Computed values

At the PBEsol on HSE06 geometries level, Si_Hf-W_Hf in monoclinic HfO2 (charge -2, spin 1, about C1 symmetry, nucleus: Si with 3 O at 1.67 to 1.70 Å, part of the defect, 3.66 Å from the atom with the most spin) (remark: may be spin-contaminated) shows a Voronoi spin population of the atom of -0.516 electrons.

According to DD-PBE0 on HSE06 geometries, Si_C-Ti_Si in 4H-SiC (4H polytype, charge +3, spin 1/2, on the quasi-cubic site of C and the quasi-cubic site of Si, about Cs symmetry, nucleus: Si with 3 C at 1.87 to 1.91 Å, 2.65 Å from the atom with the most spin, mean of 2 alike) (remark: the ground state is unsure) has a Voronoi spin population of the atom of 0.104 electrons.